Computed values

formula & space group & system & functional & remark & result \\
\hline
β-Ga2O3 & C2/m & Ga-site Ti (Ti(Ga)), ground-state configuration in each charge state & DFT-r2SCAN & the supercell may bias an open shell's anisotropy; not checked against measurements & lowest principal elastic dipole moment at charge 0 (positive sign: defect expands the lattice) 3.3 eV; middle principal value of the elastic dipole tensor P_ij at q = 0 (positive = expands the crystal) 3.5 eV; largest principal value of the elastic dipole tensor in charge state 0 (positive for lattice expansion) 5.7 eV \\
c-Si & - & Ag on a lattice site (Ag(Si)), ground-state configuration in each charge state & DFT-r2SCAN & the spin is unsure & lowest diagonal component of the elastic dipole tensor in its principal axes, for charge state +1 and a Fermi level at the valence band edge (positive if it swells the crystal) -2.6 eV; intermediate principal component of the defect elastic dipole in charge state +1, Fermi energy at the valence-band maximum, positive for a defect that expands the host 5.8 eV; P_1 in the +1 charge state for E_F = E_v (elastic dipole principal values ordered P_1 ≥ P_2 ≥ P_3, positive for dilatation of the crystal) 5.8 eV \\
monoclinic HfO2 & P21/c & interstitial Ta, in the lowest form on its migration path & DFT-HSE06 & a rival form or path lies close; the supercell may bias an open shell's anisotropy; not checked against measurements & lowest diagonal component of the elastic dipole tensor in its principal axes, for charge state +2 and a Fermi level at the valence band edge (positive if it swells the crystal) 11.6 eV; intermediate principal component of the defect elastic dipole in charge state +2, Fermi energy at the valence-band maximum, positive for a defect that expands the host 23.4 eV; P_1 in the +2 charge state for E_F = E_v (elastic dipole principal values ordered P_1 ≥ P_2 ≥ P_3, positive for dilatation of the crystal) 24.6 eV \\
zinc-blende GaAs & - & interstitial W atom (W(i)), ground-state configuration in each charge state & DD-r²SCAN & - & lowest diagonal component of the elastic dipole tensor in its principal axes, for charge state +2 and a Fermi level at the valence band edge (positive if it swells the crystal) 5.1 eV; intermediate principal component of the defect elastic dipole in charge state +2, Fermi energy at the valence-band maximum, positive for a defect that expands the host 6.6 eV; P_1 in the +2 charge state for E_F = E_v (elastic dipole principal values ordered P_1 ≥ P_2 ≥ P_3, positive for dilatation of the crystal) 6.6 eV \\
rutile SnO2 & P42/mnm & Sn-site In (In(Sn)), ground-state configuration in each charge state & DFT-HSE06 & the supercell may bias an open shell's anisotropy; not checked against measurements & lowest diagonal component of the elastic dipole tensor in its principal axes, for charge state +1 and a Fermi level at the valence band edge (positive if it swells the crystal) -0.3 eV; intermediate principal component of the defect elastic dipole in charge state +1, Fermi energy at the valence-band maximum, positive for a defect that expands the host 10.4 eV; P_1 in the +1 charge state for E_F = E_v (elastic dipole principal values ordered P_1 ≥ P_2 ≥ P_3, positive for dilatation of the crystal) 17.1 eV \\
3C-SiC & - & Si self-interstitial (Si(i)), ground-state configuration in each charge state & DD-r²SCAN & not checked against measurements & lowest diagonal component of the elastic dipole tensor in its principal axes, for charge state +3 and a Fermi level at the valence band edge (positive if it swells the crystal) 11.8 eV; intermediate principal component of the defect elastic dipole in charge state +3, Fermi energy at the valence-band maximum, positive for a defect that expands the host 13.3 eV; P_1 in the +3 charge state for E_F = E_v (elastic dipole principal values ordered P_1 ≥ P_2 ≥ P_3, positive for dilatation of the crystal) 13.3 eV \\
indium gallium zinc oxide InGaZnO4 & P2/m & F–W complex (F(i)–W(In)), cation-ordered cell, minimum-energy defect configuration for every charge state & DFT-HSE06 & the supercell may bias an open shell's anisotropy; not checked against measurements & lowest diagonal component of the elastic dipole tensor in its principal axes, for charge state +1 and a Fermi level at the valence band edge (positive if it swells the crystal) 3.8 eV; intermediate principal component of the defect elastic dipole in charge state +1, Fermi energy at the valence-band maximum, positive for a defect that expands the host 4.4 eV; P_1 in the +1 charge state for E_F = E_v (elastic dipole principal values ordered P_1 ≥ P_2 ≥ P_3, positive for dilatation of the crystal) 14.5 eV \\
beta-Si3N4 & P63/m & vacancy–C complex (Vac(N)–C(Si)), ground-state configuration in each charge state & DD-r²SCAN & not checked against measurements & lowest diagonal component of the elastic dipole tensor in its principal axes, for charge state +3 and a Fermi level at the valence band edge (positive if it swells the crystal) -22.1 eV; intermediate principal component of the defect elastic dipole in charge state +3, Fermi energy at the valence-band maximum, positive for a defect that expands the host -0.7 eV; P_1 in the +3 charge state for E_F = E_v (elastic dipole principal values ordered P_1 ≥ P_2 ≥ P_3, positive for dilatation of the crystal) 11.3 eV \\
alpha-Al2O3 & R-3c & P on Al's site, in its lowest form at each charge & DFT-r2SCAN & the supercell may bias an open shell's anisotropy; not checked against measurements & lowest diagonal component of the elastic dipole tensor in its principal axes, for charge state -1 and a Fermi level at the valence band edge (positive if it swells the crystal) 8.7 eV; intermediate principal component of the defect elastic dipole in charge state -1, Fermi energy at the valence-band maximum, positive for a defect that expands the host 21.4 eV; P_1 in the -1 charge state for E_F = E_v (elastic dipole principal values ordered P_1 ≥ P_2 ≥ P_3, positive for dilatation of the crystal) 21.4 eV \\
monoclinic ZrO2 & P21/c & interstitial Ti, in the lowest form on its migration path & DFT-HSE06 & not checked against measurements & lowest diagonal component of the elastic dipole tensor in its principal axes, for charge state +2 and a Fermi level at the valence band edge (positive if it swells the crystal) -1.1 eV; intermediate principal component of the defect elastic dipole in charge state +2, Fermi energy at the valence-band maximum, positive for a defect that expands the host 11.6 eV; P_1 in the +2 charge state for E_F = E_v (elastic dipole principal values ordered P_1 ≥ P_2 ≥ P_3, positive for dilatation of the crystal) 20.8 eV \\
hafnium zirconium oxide HfZrO4 & Pc & H–La complex (H(i)–La(Hf)), chemically ordered alloy, most stable configuration at every charge state & DD-r²SCAN & not checked against measurements & lowest principal elastic dipole moment at charge 0 (positive sign: defect expands the lattice) 18.4 eV; middle principal value of the elastic dipole tensor P_ij at q = 0 (positive = expands the crystal) 22.2 eV; largest principal value of the elastic dipole tensor in charge state 0 (positive for lattice expansion) 23.9 eV \\
wurtzite ZnO & P63mc & Zn-site Si (Si(Zn)), ground-state configuration in each charge state & DFT-HSE06 & not checked against measurements & lowest diagonal component of the elastic dipole tensor in its principal axes, for charge state +2 and a Fermi level at the valence band edge (positive if it swells the crystal) -0.1 eV; intermediate principal component of the defect elastic dipole in charge state +2, Fermi energy at the valence-band maximum, positive for a defect that expands the host 1.9 eV; P_1 in the +2 charge state for E_F = E_v (elastic dipole principal values ordered P_1 ≥ P_2 ≥ P_3, positive for dilatation of the crystal) 1.9 eV \\
cubic Y2O3 & - & vacancy–N complex (Vac(Y)–N(O)), ground-state configuration in each charge state & DD-r²SCAN & the supercell may bias an open shell's anisotropy; not checked against measurements & lowest principal elastic dipole moment at charge 0 (positive sign: defect expands the lattice) -4.1 eV; middle principal value of the elastic dipole tensor P_ij at q = 0 (positive = expands the crystal) 7.4 eV; largest principal value of the elastic dipole tensor in charge state 0 (positive for lattice expansion) 8.8 eV \\
fluorite-type CoSi2 & Fm-3m & Zr on Co's site next to a vacancy of Co, in the lowest form on its migration path & DFT-r2SCAN & a rival form or path lies close; not checked against measurements & minimum principal component of the elastic dipole tensor (positive = expansive) 3.2 eV; intermediate principal elastic dipole component (sign convention: positive = expansive) 20.1 eV; P_1 (elastic dipole principal values ordered P_1 ≥ P_2 ≥ P_3, positive for dilatation of the crystal) 22.2 eV \\
wurtzite GaN & - & F–As complex (F(N)–As(N)), ground-state configuration in each charge state & DFT-HSE06 & not checked against measurements & lowest principal elastic dipole moment at charge 0 (positive sign: defect expands the lattice) 17.2 eV; middle principal value of the elastic dipole tensor P_ij at q = 0 (positive = expands the crystal) 30.6 eV; largest principal value of the elastic dipole tensor in charge state 0 (positive for lattice expansion) 36.3 eV \\
face-centered cubic Al & - & vacancy–W complex (Vac(Al)–W(Al)), minimum-energy geometry along the jump path & DFT-PBEsol & this method missed its lab check & minimum principal component of the elastic dipole tensor (positive = expansive) -6.3 eV; intermediate principal elastic dipole component (sign convention: positive = expansive) -5.3 eV; P_1 (elastic dipole principal values ordered P_1 ≥ P_2 ≥ P_3, positive for dilatation of the crystal) -5.3 eV \\
α-quartz SiO2 & - & B–As complex (B(Si)–As(Si)), ground-state configuration in each charge state & DD-r²SCAN & the supercell may bias an open shell's anisotropy; not checked against measurements & lowest diagonal component of the elastic dipole tensor in its principal axes, for charge state +1 and a Fermi level at the valence band edge (positive if it swells the crystal) -5.8 eV; intermediate principal component of the defect elastic dipole in charge state +1, Fermi energy at the valence-band maximum, positive for a defect that expands the host -4.9 eV; P_1 in the +1 charge state for E_F = E_v (elastic dipole principal values ordered P_1 ≥ P_2 ≥ P_3, positive for dilatation of the crystal) -3.6 eV \\
zinc-blende GaP & F-43m & interstitial H atom (H(i)), minimum-energy geometry along the jump path & DFT-PBEsol & not checked against measurements & lowest diagonal component of the elastic dipole tensor in its principal axes, for charge state -1 and a Fermi level at the valence band edge (positive if it swells the crystal) -0.8 eV; intermediate principal component of the defect elastic dipole in charge state -1, Fermi energy at the valence-band maximum, positive for a defect that expands the host 1.3 eV; P_1 in the -1 charge state for E_F = E_v (elastic dipole principal values ordered P_1 ≥ P_2 ≥ P_3, positive for dilatation of the crystal) 1.3 eV \\
B20 CoSi & - & Si-site S (S(Si)) & DFT-PBEsol & not checked against measurements & minimum principal component of the elastic dipole tensor (positive = expansive) -1.5 eV; intermediate principal elastic dipole component (sign convention: positive = expansive) 1.5 eV; P_1 (elastic dipole principal values ordered P_1 ≥ P_2 ≥ P_3, positive for dilatation of the crystal) 1.5 eV \\
alpha-Ti & P63/mmc & vacancy–Au complex (Vac(Ti)–Au(Ti)), minimum-energy geometry along the jump path & DFT-PBEsol & a rival form or path lies close; this method missed its lab check & minimum principal component of the elastic dipole tensor (positive = expansive) -7.9 eV; intermediate principal elastic dipole component (sign convention: positive = expansive) -6.3 eV; P_1 (elastic dipole principal values ordered P_1 ≥ P_2 ≥ P_3, positive for dilatation of the crystal) -4.3 eV \\
hexagonal La2O3 & P-3m1 & N on O's site next to interstitial H, in its lowest form at each charge & DD-r²SCAN & the pair may not be bound; not checked against measurements & lowest diagonal component of the elastic dipole tensor in its principal axes, for charge state -2 and a Fermi level at the valence band edge (positive if it swells the crystal) 4.0 eV; intermediate principal component of the defect elastic dipole in charge state -2, Fermi energy at the valence-band maximum, positive for a defect that expands the host 9.0 eV; P_1 in the -2 charge state for E_F = E_v (elastic dipole principal values ordered P_1 ≥ P_2 ≥ P_3, positive for dilatation of the crystal) 9.0 eV \\
α-quartz GeO2 & P3121 & interstitial F, in the lowest form on its migration path & DFT-PBEsol & a rival form or path lies close; not checked against measurements & lowest diagonal component of the elastic dipole tensor in its principal axes, for charge state -1 and a Fermi level at the valence band edge (positive if it swells the crystal) 0.4 eV; intermediate principal component of the defect elastic dipole in charge state -1, Fermi energy at the valence-band maximum, positive for a defect that expands the host 4.0 eV; P_1 in the -1 charge state for E_F = E_v (elastic dipole principal values ordered P_1 ≥ P_2 ≥ P_3, positive for dilatation of the crystal) 4.7 eV \\
cubic Sc2O3 & Ia-3 & vacancy–B complex (Vac(Sc)–B(Sc)), minimum-energy geometry along the jump path & DFT-PBEsol & a rival form or path lies close; not checked against measurements & lowest diagonal component of the elastic dipole tensor in its principal axes, for charge state -3 and a Fermi level at the valence band edge (positive if it swells the crystal) 3.4 eV; intermediate principal component of the defect elastic dipole in charge state -3, Fermi energy at the valence-band maximum, positive for a defect that expands the host 7.8 eV; P_1 in the -3 charge state for E_F = E_v (elastic dipole principal values ordered P_1 ≥ P_2 ≥ P_3, positive for dilatation of the crystal) 12.9 eV \\
Ge-I & - & Ta on a lattice site (Ta(Ge)), ground-state configuration in each charge state & DD-r²SCAN & - & lowest principal elastic dipole moment at charge 0 (positive sign: defect expands the lattice) 2.8 eV; middle principal value of the elastic dipole tensor P_ij at q = 0 (positive = expands the crystal) 4.5 eV; largest principal value of the elastic dipole tensor in charge state 0 (positive for lattice expansion) 5.8 eV \\
zinc-blende SiGe & F-43m & interstitial Ni, an ordered alloy, in its lowest form at each charge & DFT-HSE06 & not checked against measurements & lowest principal elastic dipole moment at charge 0 (positive sign: defect expands the lattice) 2.2 eV; middle principal value of the elastic dipole tensor P_ij at q = 0 (positive = expands the crystal) 2.2 eV; largest principal value of the elastic dipole tensor in charge state 0 (positive for lattice expansion) 4.3 eV \\
rock-salt MgO & - & vacancy–vacancy complex (Vac(Mg)–Vac(Mg)), ground-state configuration in each charge state & DFT-HSE06 & the pair may not be bound; the supercell may bias an open shell's anisotropy; not checked against measurements & lowest diagonal component of the elastic dipole tensor in its principal axes, for charge state -3 and a Fermi level at the valence band edge (positive if it swells the crystal) 9.1 eV; intermediate principal component of the defect elastic dipole in charge state -3, Fermi energy at the valence-band maximum, positive for a defect that expands the host 12.0 eV; P_1 in the -3 charge state for E_F = E_v (elastic dipole principal values ordered P_1 ≥ P_2 ≥ P_3, positive for dilatation of the crystal) 13.3 eV \\
hcp Ru & P63/mmc & vacancy of Ru & DFT-r2SCAN & the same calculation in PBEsol missed its lab check & minimum principal component of the elastic dipole tensor (positive = expansive) -9.2 eV; intermediate principal elastic dipole component (sign convention: positive = expansive) -8.7 eV; P_1 (elastic dipole principal values ordered P_1 ≥ P_2 ≥ P_3, positive for dilatation of the crystal) -8.7 eV \\
wurtzite AlN & - & Al-site K (K(Al)), ground-state configuration in each charge state & DFT-HSE06 & not checked against measurements & lowest diagonal component of the elastic dipole tensor in its principal axes, for charge state -2 and a Fermi level at the valence band edge (positive if it swells the crystal) 8.7 eV; intermediate principal component of the defect elastic dipole in charge state -2, Fermi energy at the valence-band maximum, positive for a defect that expands the host 31.5 eV; P_1 in the -2 charge state for E_F = E_v (elastic dipole principal values ordered P_1 ≥ P_2 ≥ P_3, positive for dilatation of the crystal) 31.5 eV \\
ZrSiO4 & I41/amd & vacancy of O next to interstitial H, in its lowest form at each charge & DFT-HSE06 & the supercell may bias an open shell's anisotropy; not checked against measurements & lowest diagonal component of the elastic dipole tensor in its principal axes, for charge state -2 and a Fermi level at the valence band edge (positive if it swells the crystal) -1.2 eV; intermediate principal component of the defect elastic dipole in charge state -2, Fermi energy at the valence-band maximum, positive for a defect that expands the host 5.2 eV; P_1 in the -2 charge state for E_F = E_v (elastic dipole principal values ordered P_1 ≥ P_2 ≥ P_3, positive for dilatation of the crystal) 11.5 eV \\